L12-ordered CrPt3, ε_biax = +2.25% in the (110) plane, all other strains zero by r²SCAN (remark: without LO-TO splitting) -> highest zone-center phonon frequency 192 cm⁻¹